formula; space group; functional; enthalpy of formation [eV/atom]
Zr4Ru8SnGe3; Pm-3m; PBEsol; -0.61